We ran r2SCAN on NbBa2Li3N4 (space group C2/c, monoclinic) and found that its formation energy from the elements is -0.99 eV per atom. We ran r2SCAN on NbTa3C4 (space group Cmmm, orthorhombic) and found that its electrical resistivity of a square nanowire 8 nm wide at 300 K (r2SCAN) is 27.9 μΩ·cm.